Calculated properties

Formula; System; Functional; Remark; Lower bound on log10 of the uptake rate on bare silicon relative to SiO₂ at 600 °C; Upper bound on log10 of the ratio of the uptake rate on bare Si to that on SiO₂ at 600 °C
bare (100) face of silicon (asymmetric dimers, p(2×2) periodicity) versus noncrystalline SiO₂ carrying 4.1 OH groups per square nanometre; initial uptake of SiCl4 with no inhibitor, gas-phase precursor at a pressure of 10 Pa; transition-state theory on rev-vdW-DF2//r2SCAN+rVV10 (no better than guessing on published processes); "this method missed its lab check on sticking probabilities; first steps on ideal surfaces, not a film's selectivity; one patch of a glass that a learned potential made; the limits are for a further step that takes 1 s or no time; the reference surface relaxed to a lower form; the slab has a lower form; this approach missed its lab check on selectivity; uptake on bare Si may be too low"; 3.7; 5.1